DFT results

Nb3Ga–InP(110) interface by r²SCAN → interface energy E_int 0.04 J/m^2
TaNi3–6H-SiC(000-1) interface by r²SCAN → interface energy E_int 1.40 J/m^2
RuZn3 on 4H-SiC(000-1) by r²SCAN → interface energy E_int 1.29 J/m^2
ZrIr3–Ge(111) interface by r²SCAN → interface energy E_int 0.76 J/m^2
Zr3Ir–Ge(001) interface by r²SCAN → interface energy E_int -0.38 J/m^2
MgPd on BP(001) by r²SCAN → interface energy E_int 0.90 J/m^2
Y3Ge5–4H-SiC(0001) interface by r²SCAN → interface energy E_int 1.58 J/m^2
TiSe–3C-SiC(001) interface by r²SCAN → interface energy E_int 2.06 J/m^2